rev-vdW-DF2//r²SCAN+rVV10 run on (11-20) face of 4H-SiC, initially bare, after uptake of 14.9 H per square nanometre, removal of one surface atom as SiH4(g), in-plane supercell area: 1.07 nm2 (remark: not checked against measurements; an upper bound) finished: energy of removal at the most favourable site found, using surface ligands where any are needed = 7.10 eV
RPBE//r²SCAN+rVV10 run on initially bare Ge(100), with buckled dimers (p(2×2)), after adsorbing 12.5 I per nm², removal of one surface atom as GeI(g), 1.28 nm² cell (remark: not checked against measurements; a lower structure may exist; a rebuilt layer, which a real surface needn't reach; an upper bound; may include the layer's own relaxation) finished: energy of removal at the most favourable site found, using surface ligands where any are needed = 1.20 eV
HSE06//r²SCAN+rVV10 run on Cl-covered Si(111) at 5.2 Cl atoms/nm², starting from the clean (2×2) reconstruction with adatoms and rest atoms, removal of one surface atom as SiCl2(g), in-plane supercell area: 1.53 nm2 (remark: not checked against measurements; a rebuilt layer, which a real surface needn't reach; an upper bound) finished: energy of removal at the most favourable site found, using surface ligands where any are needed = 3.31 eV